1. [Co(C$_{4}$H$_{5}$NO$_{4}$)(H$_{2}$O)$_{3}$](aq), octahedral, quartet, ligand bound by 1 amine N and 2 carboxyl O; ligand, in any protonation state: L-aspartate: B3LYP-D4/C-PCM with no outer waters shortest Co–O(carboxyl) bond length 2.068 Å, longest Co–O(carboxyl) bond length 2.087 Å, r(Co–N_amine) 2.122 Å, r$_{min}$(Co–O$_{water}$) 2.148 Å, longest Co–O(H2O) bond 2.180 Å